Simulation summary

- single Pt atom on suspended pristine single-layer 1H-MoS2, 6% biaxial tension applied: rev-vdW-DF2 on r2SCAN+rVV10 geometries (remark: not checked against measurements; assumes that the spin changes freely) permeation barrier across the sheet, referenced to the landing site 1.31 eV
- MgCp2 adsorbed on aminated monoclinic HfO2(001), with 3.8 bridging NH2 and 3.8 bridging OH per nm², molecular adsorption, coverage 0.95 nm⁻²: ωB97M-V//r2SCAN+rVV10 (remark: not checked against measurements; partly dissociated, with a bond stretched by over 18%; the surface is metastable, as it has a lower form) adsorption energy, negative when adsorption is favourable -1.17 eV
- a-In–Ga–Zn–O with cation ratio In:Ga:Zn = 1:1:4, O atom (bonded to 1 In, 1 Ga and 1 Zn; 2.86 Å from the defect) at an O vacancy holding one H (charge -1; as H on metal; the missing O was bonded to 1 In and 3 Zn; nearest metals Zn at 1.7 Å, Zn at 1.9 Å, Zn at 2.0 Å, In at 2.4 Å and Zn at 3.6 Å): DFT-r2SCAN (remark: not checked against measurements; a learned potential made the glass; it may ionize in a larger cell; metals trap two of the electrons, and in HSE06 such forms are almost never as stable as charge +1; includes a lasting rearrangement of the glass; without the cell's charged background, about 0.2 eV higher per unit of positive charge; with the core hole its sign may differ) initial-state O 1s binding energy relative to the average for oxygen in the defect-free film -0.35 eV, change in the atom's initial-state O 1s binding energy on introducing the defect 0.11 eV
- a-InGaO (In:Ga = 1:2), O atom (bonded to 1 In and 3 Ga; to 3 Ga without the defect; 3.89 Å from the defect) at an O vacancy holding one H (charge -1; as H on metal; the missing O was bonded to 1 In and 3 Ga; nearest metals Ga at 1.7 Å, Ga at 1.9 Å, Ga at 2.2 Å, In at 2.5 Å and Ga at 3.4 Å): LAK on r2SCAN geometries (remark: such values missed their lab check; a learned potential made the glass; it may ionize in a larger cell; metals trap two of the electrons, and in HSE06 such forms are almost never as stable as charge +1) C_Q(¹⁷O) 3.03 MHz
- •Ga≡N3 defect near the SiO2/GaN(1-100) interface, 0.7 Å into the GaN from interface 2, total charge 0, reaction: Ga• + H2O → Ga-OH + H: RPBE (remark: one path at one site in one model; not checked against measurements) energy change from the isolated neutral dangling bond and gaseous H2O to the final state 2.14 eV
- zircon-type HfSiO4, Ti-Al pair (Ti_{Hf}–Al_{Si}), charge +2, spin 3/2, about C1 symmetry, nucleus: Hf with 8 O at 2.05 to 2.31 Å, 4.05 Å from the atom with the most spin: PBEsol on HSE06 geometries integrated spin magnetization in the atom's Voronoi volume -0.010 electrons
- wurtzite AlN in P63mc, Zr on Al's site next to a vacancy of N, charge +1, spin 1/2, about Cs symmetry, nucleus: N with 4 Al at 1.88 to 1.89 Å, 3.7 Å from the atom with the most spin, mean of 2 alike: DFT-HSE06 principal component of A(¹⁴N) with the smallest absolute value 7.35 MHz, principal component of A(¹⁴N) with the second-largest magnitude 7.44 MHz, ¹⁴N HFC tensor principal value of greatest magnitude 11.7 MHz, core-polarization correction to the ¹⁴N Fermi-contact hyperfine coupling -1.21 MHz
- inward diffusion of H at the Ru(10-11) surface, the most weakly bound atom of an adsorbed layer of 10.6 H atoms/nm² (7 per cell), with the others left on the surface, from its most stable site on the surface to that up to 2.15 Å deep: BEEF-vdW on rescaled rev-vdW-DF2 geometries (remark: not checked against measurements; the saddle leads to a state with another adatom moved) overall activation barrier Ea (not ZPE-corrected) 1.23 eV
- the reaction Rh(MeCp)(chd)* → Rh(cyclo[C(CH2)CHCHCHCH])(chd)* + H* on Rh(111) precovered with 1.3 (MeCp) per nm², 1.57 nm² cell, chd: 1,3-cyclohexadiene: rev-vdW-DF2 (remark: this method missed its lab check on clean surfaces' barriers; any barrier to entering the layer is left out) transition-state energy referenced to the vapor-phase reactant -0.60 eV
- reaction SiH* → H* + Si* on Si-terminated Mo3Si(110) precovered with 8.9 C per nm², slab area 1.35 × 10⁻¹⁴ cm² per cell: RPBE//rev-vdW-DF2 (remark: the barrier may be far too high, as the path may not begin at the reactant's lowest pose; the surface itself rearranges; the layer rearranges into a higher form than its reference, and a lower one may exist; may include a further rebuilding of the surface) transition-state destabilization relative to the clean surface, both energies referenced to the gas (positive = less stable) 1.29 eV
- amorphous In-Ga-Zn oxide (In:Ga:Zn = 5:1:6), Zn atom (bonded to 4 O at 1.91 to 2.13 Å), defect-free, quenched sample 7: DFT-r2SCAN (remark: such values missed their lab check; a learned potential made the glass) electric quadrupole interaction constant C_Q(⁶⁷Zn) 19.1 MHz, electric field gradient asymmetry parameter 0.86
- clean MgO(100) surface, C atom (in C4F5; bonded to 2 C and F; C-C 1.33 to 1.40 Å, C-F 1.44 Å) of reacted hexafluorobutadiene (split into C4F5 (on Mg and O) and F (on Mg)), surface coverage 0.71 nm⁻²: HSE06 ΔSCF on r2SCAN+rVV10 geometries (remark: not checked against measurements; other products may be lower) carbon 1s core-level binding-energy shift relative to carbon bonded to 2 carbon and F in gaseous C4F6 -2.30 eV
- acid hydrolysis of the Si–N bond in the silicon nitride cluster model SiF3-NHSiH3 by H3O⁺ in aqueous solution, with 2 extra explicit water molecules and 1 M etchant, via an associative route: ωB97M-V/SMD//B3LYP-D4 (remark: this method missed its lab check) electronic energy of the reactant complex relative to the isolated reactants -17.2 kJ mol⁻¹, electronic energy ΔE of the first TS (formation of the silicon-oxygen bond) with the isolated reactants as zero 0.4 kJ mol⁻¹, electronic energy ΔE of the first intermediate (an adduct) with the separated reactants as zero -20.2 kJ mol⁻¹, electronic energy change from the isolated reactants to transition state 2 (hydrogen transfer) -12.8 kJ mol⁻¹, electronic energy of the second intermediate (adduct) relative to the isolated reactants -53.3 kJ mol⁻¹, electronic energy of the third transition state (formation of the Si–O bond) with respect to the isolated reactants -36.4 kJ mol⁻¹
- hydrogen interstitial (H_i) in the vicinity of the SiO2–4H-SiC(1-100) interface, site in a-SiO2 at 1.8 Å from interface no. 2, coordinated by 1 O in the +1 state and by 1 O in the -1 state: TASK (remark: one site in one model; shallow levels aren't counted; involves a charge that breaks a bond of the interface's own; the H stays a proton, with its electrons on the stack's own atoms) lowest-formation-energy charge state with the Fermi level at the valence band edge of 4H-SiC 1 e, stable charge state for EF at the 4H-SiC conduction band minimum -1 e
- H_O (one H on an O site) in amorphous In-Sn-Zn oxide with In:Sn:Zn = 4:1:1, EF at the CBM, chemical potentials referenced to ½O2 and ½H2: HSE06 (relaxed in HSE06) (remark: a learned potential made the glass; not checked against measurements; some of its traps are shallow in r2SCAN, and may ionise in a larger cell; at some sites another trap is over 1 eV lower) standard deviation of the formation energy over sites, charge state -1 0.70 eV
- H2* on Cl-precovered Ir(111), 7.8 Cl nm⁻², slab area 1.03 × 10⁻¹⁴ cm² per cell: rev-vdW-DF2 (remark: the search may have missed a lower arrangement of the layer) adsorbate net charge from Bader charge analysis 0.12 e, ΔΦ (after minus before adsorption) 0.00 eV, highest harmonic vibrational frequency of the adsorbate 2349 cm-1
- the reaction W(CH3)(CH)* → W(CH)* + CH3* on W(110): harmonic transition-state theory on r2SCAN+rVV10//rev-vdW-DF2 (remark: the same calculation in rev-vdW-DF2 missed its lab check on barriers) log10 of the forward rate constant in s⁻¹ at 200 °C 5.5, log10 of the forward rate constant in s⁻¹ at 300 °C 6.8, log10 of the forward rate constant in s⁻¹ at 400 °C 7.6, log10 of the reverse reaction rate per site in s⁻¹ at unit coverages and 300 °C 7.6
- AlCl3 adsorbed on Al-terminated γ-TiAl(110) precovered with 3.7 CH3CH(CH3)O per nm², slab area 1.37 × 10⁻¹⁴ cm² per cell: rev-vdW-DF2 (remark: the layer rearranges into a higher form than its reference, and a lower one may exist; an adsorbed state may be short-lived; the search may have missed a lower arrangement of the layer) minimum adsorbate–surface Al–Ti distance 2.75 Å, shortest bond from adsorbate Al to surface Al 2.80 Å, minimum adsorbate–surface Cl–Al distance 2.39 Å, longest Al–Cl bond in the adsorbed species 2.50 Å
- zinc-blende GaP, Li substitutional on Ga (Li_{Ga}), overall spin moment 1 μB when the defect charge is -1, 0 μB when it is -2: HISS ΔQ (-1/-2) 2.39 amu^½ Å, largest atomic displacement between the -1 and -2 charge states 0.23 Å
- VC in Fm-3m, B trapped at a vacancy of C, B next to 6 V: DFT-r2SCAN (remark: run without spin, though r2SCAN would give the crystal moments) q_Bader(B) -1.18 e, QTAIM atomic basin volume of B 10.3 Å³
- non-crystalline SiO2 layer over a non-crystalline InGaZnO4 underlayer, Si atom (bonded to 3 O at 1.56 to 1.59 Å; 4.1 Å from the defect's centre; 0.6 Å into the amorphous SiO2 from the interface) at an O vacancy with added S (charge +6; 2.8 Å into the amorphous InGaZnO4 from the interface) in a stack: r2SCAN ΔSCF on HSE06 geometries (remark: atoms' shifts narrowly missed their lab check; one small model of the interface; includes a wider rearrangement of the stack; an unsure alignment; atoms move off their sites; the passivant doesn't stay bonded at the defect; the frozen core made Si's shifts 12% too large in test molecules) EB(Si 2p, with defect) − EB(Si 2p, same atom without defect) 1.80 eV
- As-for-Se substitution in a freestanding 1T-phase SnSe2 monolayer: dielectric-dependent range-separated hybrid r2SCAN (remark: the defect holds the carrier little better than the perfect sheet does; the same atoms are lower as another defect; such values missed their lab check) (+/2+) charge transition level above the VBM 0.07 eV, (+/2+) charge transition level below the CBM 2.30 eV, position of the +2/+1 defect transition level relative to E_vac -6.98 eV
- SiO2 (amorphous, 4.1 surface OH per nm²), O atom (in C4H10AlO; bonded to C and Al; accepting 2 H bonds from O) of the adsorbed product of the step O-H* + AlMe2(OiPr) → O-AlMe(OiPr)* + CH4, surface coverage 0.69 nm⁻²: r2SCAN on r2SCAN+rVV10 geometries (remark: one small patch, and a learned potential made the glass; the surface is metastable, as it has a lower form; the product may have lower forms) net Bader charge of the oxygen atom in the ground state -1.36 e, O Bader charge (core-hole state, incl. hole charge) -0.79 e, Bader electrons gained by the adsorbate upon core-hole creation (overestimates the charge transfer) 0.13
- clean (001) surface of monoclinic ZrO2, ordered monolayer of the carboxylic acid C5H10O2 (R-COOH → RCOO* + H*, R = butyl, H* on a surface anion): optB88-vdW on rev-vdW-DF2 geometries (remark: not checked against measurements; the surface may rebuild to a lower form; a small difference, which magnifies errors; at one density or more, includes a rearrangement of the surface) reaction energy ΔEr per molecule inserted into the monolayer (from 2.48 to 3.73 molecules/nm², negative if downhill) -2.3 eV